Computed values

| Formula | Symmetry | System | Method | Result |
|---|---|---|---|---|
| Lu2MgO4 | Fd-3m | - | r2SCAN | calculated Eg 4.19 eV |
| V2Mo | P-3m1 | (12-31) surface plane | r2SCAN | work function φ 4.01 eV |